Computed values

TlSbI₄ (Cmmm) was studied in PET-OMAD-S (machine-learned potential) (remark: without LO-TO splitting), where its ω_max(Γ) equals 142 1/cm.